| formula | space group | case | method | remark | result |
|---|---|---|---|---|---|
| ZrIrCo4 | F-43m | Zn substituting for Co, 1 in 16 | HSE06 | - | density of states within about 0.4 eV of the Fermi level 0.409 states/eV per atom; spin polarisation near the Fermi level -18.68 %; net spin moment of the cell 31.47 μB; largest spin moment on one atom 2.160 μB |
| Ge₄C | P1̄ | Ga incorporated on the Ge sublattice (Ga(Ge)) (site 1 of 4), 1 in 24 | r2SCAN | - | density of states within about 0.4 eV of the Fermi level 0.095 states/eV per atom |
| ordered Ta₀.₅Nb₀.₅ | Fd3̄m | - | SOGGA | - | density of states within about 0.4 eV of the Fermi level 1.365 states/eV per atom |
| Y₃Si₂ | P4/mbm | - | r2SCAN+rVV10 | - | density of states within about 0.4 eV of the Fermi level 0.758 states/eV per atom |
| Sc₃Cu₇Zn₂ | R3̄m | Ag incorporated on the Cu sublattice (Ag(Cu)) (7-fold site), 4.76% Ag | r2SCAN | - | density of states within about 0.4 eV of the Fermi level 0.616 states/eV per atom |
| HfTaSe₄ | P3̄m1 | neutral antisite Ta on the Hf sublattice (Ta(Hf)), 36-atom cell | rev-vdW-DF2 | - | density of states within about 0.4 eV of the Fermi level 0.409 states/eV per atom |
| Au₁₂Ag₃Ga | P4/mmm | neutral Au vacancy (V(Au)) (site 5 of 5), 32-atom cell | OFR2 | - | density of states within about 0.4 eV of the Fermi level 0.313 states/eV per atom |
| Ca₃Sc₃ZnS₈ | R3̄m | N incorporated on the S sublattice (N(S)) (6-fold site), 1 in 16 | PBEsol | - | density of states within about 0.4 eV of the Fermi level 0.149 states/eV per atom |
| RhPd₄Cu₅ | P4/mmm | neutral antisite Cu on the Pd sublattice (Cu(Pd)) (site 1 of 2), 40-atom cell | PBEsol | - | density of states within about 0.4 eV of the Fermi level 1.037 states/eV per atom; spin polarisation near the Fermi level -9.55 %; net spin moment of the cell 4.107 μB; largest spin moment on one atom 0.665 μB |
| Pd₄CuIn | C2/m | neutral antisite Cu on the Pd sublattice (Cu(Pd)) (next to 2 Cu, 3 In and 7 Pd), 36-atom cell | r2SCAN | - | density of states within about 0.4 eV of the Fermi level 0.432 states/eV per atom |
| VFePtPd | I-4m2 | neutral Pt vacancy, 32-atom cell | PBEsol | doubtful | density of states within about 0.4 eV of the Fermi level 0.953 states/eV per atom; spin polarisation near the Fermi level -55.36 %; net spin moment of the cell 11.19 μB; largest spin moment on one atom 2.616 μB |
| Co2Ni2Cu3 | R3m | Fe substituting for Ni (site 1 of 2), 12.5% Fe | PBEsol | - | density of states within about 0.4 eV of the Fermi level 0.862 states/eV per atom; spin polarisation near the Fermi level -46.39 %; net spin moment of the cell 18.1 μB; largest spin moment on one atom 2.764 μB |
| ordered Mg₀.₅Zn₁.₅LaGa₂ | C222 | Si incorporated on the Ga sublattice (Si(Ga)) (site 2 of 3), 1 in 12 | r2SCAN | - | density of states within about 0.4 eV of the Fermi level 0.303 states/eV per atom |
| Ca₂Au₃Ga₄Al | P4̄m2 | - | WC | - | density of states within about 0.4 eV of the Fermi level 0.405 states/eV per atom |
| NiZn₂O₄ | Imma | neutral O vacancy (V(O)) (next to 2 Ni and 2 Zn), 28-atom cell | r2SCAN | - | density of states within about 0.4 eV of the Fermi level 0.242 states/eV per atom; spin polarisation near the Fermi level 17.65 %; net spin moment of the cell 2.477 μB; largest spin moment on one atom 0.768 μB |
| CaRh₂GeP | I4mm | neutral antisite P on the Ge sublattice (P(Ge)), 25-atom cell | r2SCAN | - | density of states within about 0.4 eV of the Fermi level 0.495 states/eV per atom |